| formula | case | method | remark | result |
|---|---|---|---|---|
| clean silicon (111) surface with its 2×2 adatom–rest-atom reconstruction | S atom (in SH; bonded to H, and to Si of the surface) of reacted H2S (split into SH (on Si) and H (on Si)), coverage 0.65 per nm² | r²SCAN+rVV10 | the real surface's full reconstruction is left out; other products may be lower | sulfur–hydrogen bond length 1.35 Å; S(adsorbate)-Si(surface) bond distance 2.15 Å; height h above the top non-H atom of the adsorbate-free slab 2.4 Å |
| fluorinated ZnO(10-10) surface of wurtzite, 11.9 F per nm² | S atom (bonded to H and C, and to Zn of the surface) of intact adsorbed EtSH, coverage 0.75 per nm² | r²SCAN+rVV10 | the surface is metastable, as it has a lower form; a bond of the surface opens | sulfur–hydrogen bond length 1.35 Å; sulfur–carbon bond length 1.84 Å; S(adsorbate)-Zn(surface) bond distance 2.33 Å; height h above the top non-H atom of the adsorbate-free slab 1.8 Å |